First-principles data

crystal & symmetry & experiment & theory & result \\
\hline
Sb2O3 & P4_2/nmc, tetragonal & Sb2O3 (phase not stated): cohesive energy 4.14 eV per atom (heats of formation); Sb2O3 (valentinite, Pccn): density 5.76 g/cm³ (298 K) & r²SCAN+rVV10 & density 6.12 g/cm3; atomisation energy per atom 4.23 eV per atom \\
Pb3TiO6 & Pm, monoclinic & - & r²SCAN, of the electrons alone, at long wavelengths & refr. index 2.403; birefringence Δn 0.076 \\
LuMgIn2 & P4/mmm, tetragonal & - & r²SCAN & ΔEf -0.43 eV per atom \\
CsCu2I3 & Cmcm & - & r²SCAN+rVV10 & computed bandgap 2.35 eV \\